formula; space group; system; theory; result
AgSi2P3; No. 36; gap: HSE06, wavelength: 365, period: 100, width: 30, height: 150; Meep, on r²SCAN with the gap of HSE06; "wire-grid extinction ratio at 365 nm 40.0 dB; wire-grid transmittance at 365 nm 63 %"
LiAl3Sb2Te2; P-4m2; -; r²SCAN+rVV10; magnetic moment 0.00 μB/atom
Th11Fe12C18; I-43m; -; r2SCAN meta-GGA; magnetic moment 0.00 μB/atom
Sc3Ru4In; No. 229; -; revTPSS; "density 8.47 g/cm³; states at Fermi level 1.05 per eV per atom"
SnGeO4; No. 65; -; r2SCAN meta-GGA; "shear modulus 118 GPa; Young's modulus 302 GPa"
Al2Si2O7; No. 15; -; HSE06 hybrid DFT; volume 10.6 Å³/atom
GeNb2O6; No. 15; -; HSE06 hybrid DFT; calculated least direct gap 2.79 eV
Pb2MnO4; No. 135; -; r2SCAN meta-GGA; bulk modulus 73 GPa